Computed values

We ran DFT-LDA on ZrTiB4 (space group P6/mmm) and found that its calculated band-gap energy is 0.00 eV.
We ran MN15 on ordered AlAs0.4Sb0.6 (space group R3m) and found that its calculated band-gap energy is 2.56 eV.
We ran HSE06 hybrid DFT on Sr2Ru (space group Fm-3m) and found that its calculated band-gap energy is 0.00 eV.
We ran rVV10 on InGeS3 (space group C2/m) (ε_biax = -1% in the (001) plane) and found that its calculated band-gap energy is 0.70 eV.